First-principles data

Formula, Symmetry, Case, Theory, Remark, Result
the gas-phase reaction AgEt → Ag + Et, -, -, a collision-limit estimate on ωB97M(2)//PBE0-D3(BJ), not checked against measurements, log₁₀ of the upper-bound high-pressure-limit rate coefficient in s⁻¹ at 200 °C -1.1; log₁₀ of the upper-bound high-pressure-limit rate coefficient in s⁻¹ at 300 °C 2.0; log₁₀ of the upper-bound high-pressure-limit rate coefficient in s⁻¹ at 400 °C 4.1
reaction Ir(MeCp)* → Ir* + (MeCp)* on Ir(111), -, -, harmonic transition-state theory on rev-vdW-DF2, this method missed its lab check on barriers; DFT didn't follow the whole path, "log10 of the forward rate constant in s⁻¹ at 200 °C -1.8; log10 of the forward rate constant in s⁻¹ at 300 °C 0.4; log10 of the forward rate constant in s⁻¹ at 400 °C 1.9; log10(k_rev/s⁻¹) at 300 °C, per site at unit coverages 7.9"
clean Ge(001)-2×1, -, "reaction Sb (adatom) + Ge (top layer) → Sb (top layer) + Ge (adatom) (an adatom's exchange into the top layer), 2.56 nm² cell", RPBE//r²SCAN+rVV10, not checked against measurements, activation energy barrier (Ea) 0.71 eV; reverse reaction barrier 1.02 eV
amorphous HfO2 surface bearing 6.7 OH groups per nm², -, "reaction O-H* + Ru(EtCp)2 → O-Ru(EtCp)* + EtCpH (Ru(EtCp)2 = bis(ethylcyclopentadienyl)ruthenium), 1.19 nm² periodic slab model", r²SCAN+rVV10, one patch of a glass that a learned potential made, net Bader charge of the reacting O atom at the TS -1.32 e; net Bader charge of the reacting H atom at the TS 0.19 e; net Bader charge of the reacting Ru atom at the TS 0.75 e
am-Ga2O3, -, "Ga atom (with a share of the trapped electrons; neighbours O at 1.88, 1.96 and 2.02 Å; nearest metal Ga at 2.51 Å; 1.89 Å from the defect) at an O vacancy (charge 0; the missing O was bonded to 3 Ga; nearest metals Ga at 1.2 Å, Ga at 1.9 Å, Ga at 2.5 Å, Ga at 3.3 Å and Ga at 3.4 Å)", LAK ΔSCF on r²SCAN geometries, not checked against measurements; a learned potential made the glass; includes a lasting rearrangement of the glass, Ga 2p core-level shift (CLS) from the mean Ga binding energy in the pristine film 0.11 eV
amorphous gallium-zinc oxide (1:1 Ga:Zn), -, "Ga atom (bonded to 4 O; 2.68 Å from the defect) at an O vacancy holding one H (charge +1; as H on metal; the missing O was bonded to 3 Ga; nearest metals Ga at 1.7 Å, Ga at 2.0 Å, Ga at 2.7 Å, Zn at 3.2 Å and Zn at 3.2 Å)", DFT-r2SCAN, such values missed their lab check; a learned potential made the glass, nuclear quadrupole coupling constant C_Q of ⁷¹Ga 20.6 MHz; asymmetry parameter η of the electric field gradient tensor 0.45
wurtzite gallium(III) nitride, -, Ge_Ga, DFT-HSE06, this method missed its lab check, most positive thermodynamically stable charge state 1 e; lowest thermodynamically stable charge state 0.00 e
amorphous gallium-zinc oxide (1:2 Ga:Zn), -, "O atom (neighbours Ga at 1.84 Å (which has 4 O), Zn at 1.93 Å (3 O), Zn at 2.14 Å (4 O); 2.18 Å from the defect) at an O vacancy holding one H (charge 0; as H on metal; the missing O was bonded to 1 Ga and 2 Zn; nearest metals Ga at 1.8 Å, Zn at 1.9 Å, Zn at 2.1 Å, Zn at 3.0 Å and Ga at 3.4 Å)", DFT-r2SCAN, not checked against measurements; a learned potential made the glass; this form is never the stable one in HSE06, ¹⁷O a_iso -34.9 MHz; smallest-magnitude ¹⁷O A-tensor principal component -24.5 MHz; ¹⁷O hyperfine coupling Ayy (intermediate-magnitude principal value) -24.8 MHz; ¹⁷O hyperfine principal value (largest in magnitude) -55.5 MHz
α-quartz silicon dioxide, P3221, "P_Si–N_O center, charge -1, spin 1/2, about C1 symmetry, nucleus: Si with 4 O at 1.60 to 1.63 Å, 2.98 Å from the atom with the most spin", r²SCAN on HSE06 geometries, this charge is never the stable one, Voronoi spin population of the atom 0.002 electrons
Mo(HN(CH3)2)N adsorbed on Mo/N-terminated β-Mo2N(001), -, -, rev-vdW-DF2, the program warned about an electronic state, shortest Mo_ads–Mo_surf distance 2.43 Å; nearest surface N distance from adsorbate Mo 2.63 Å; nearest surface Mo distance from adsorbate N 2.11 Å; longest molybdenum-nitrogen bond length in the adsorbate 2.23 Å; longest carbon-nitrogen bond length in the adsorbate 1.49 Å
electron-attachment-induced PF3 loss from gas-phase Mo(CO)(PF3) giving Mo(CO)⁻, -, -, B2GP-PLYP-D3(BJ)//ωB97X-D3(BJ), not checked against measurements; a ground state's spin is unsure, reaction threshold energy from thermochemistry at 0 K 1.17 eV
reaction Cu(hfac)2* → Cu(hfac)* + hfac* on Al-terminated θ-CuAl2(001), -, hfac: hexafluoroacetylacetonate, harmonic transition-state theory on optB88-vdW//rev-vdW-DF2, the same calculation in rev-vdW-DF2 missed its lab check on barriers; it probably has a faster way to split, log10 of the forward rate constant in s⁻¹ at 200 °C 9.2; log10 of the forward rate constant in s⁻¹ at 300 °C 9.7; log10 of the forward rate constant in s⁻¹ at 400 °C 10.1; common logarithm of the reaction probability per molecule striking the surface from the gas at 300 °C 0.0